First-principles data

| Compound | Symmetry | Case | Functional | Remark | Result |
|---|---|---|---|---|---|
| Al3P2Sb | #119 | - | WC | doubtful | harmonic average of the effective mass of holes over crystal directions 0.272 m_0 |
| antifluorite disodium telluride | - | 6 GPa | DFT-PBE | doubtful | harmonic average of the effective mass of holes over crystal directions 0.620 m_0 |
| antifluorite dipotassium selenide | #225 | - | GLLB-SC | doubtful | harmonic average of the effective mass of holes over crystal directions 3.927 m_0 |
| C2HfSi | #156 | -1.6% biaxial strain parallel to (0001) | TASK | - | harmonic average of the effective mass of holes over crystal directions 0.590 m_0 |
| wurtzite aluminium nitride | #186 | -2% biaxial strain parallel to (0001) | GLLB-SC | - | harmonic average of the effective mass of holes over crystal directions 0.840 m_0 |
| Ag3Br4Rb | #221 | - | DFT-PBE | - | harmonic average of the effective mass of holes over crystal directions 0.787 m_0; VRH shear modulus G 8.57 GPa; VRH-averaged elastic modulus E 23.21 GPa; maximum phonon frequency at Γ (simulation cell) 189.3 cm⁻¹; Voigt-Reuss-Hill Poisson ratio ν_VRH 0.354; polycrystalline longitudinal elastic wave velocity vl 2.703 km s⁻¹ |
| antifluorite dilithium telluride | #225 | - | DFT-PBE | - | harmonic average of the effective mass of holes over crystal directions 0.469 m_0 |
| ScAlN2 | R-3m | -0.8% biaxial strain in the (0001) plane | DFT-PBEsol | - | harmonic average of the effective mass of holes over crystal directions 0.475 m_0; ΔE vs. the undeformed cell 2.359 meV per atom; average in-plane stress (σxx + σyy)/2 (tensile > 0) -4.679 GPa |
| CuO2Rh | #166 | fixed CuAlO2 cell | DFT (r2SCAN) | doubtful | harmonic average of the effective mass of holes over crystal directions 2.286 m_0 |
| Al2GaP2Sb | #8 | - | PBEsol+D3 | doubtful | harmonic average of the effective mass of holes over crystal directions 0.384 m_0 |
| AlInN3Sc | #156 | - | DFT-PBEsol | doubtful | harmonic average of the effective mass of holes over crystal directions 0.702 m_0 |
| B3 beryllium selenide | - | - | DFT-PBE | - | harmonic average of the effective mass of holes over crystal directions 0.361 m_0 |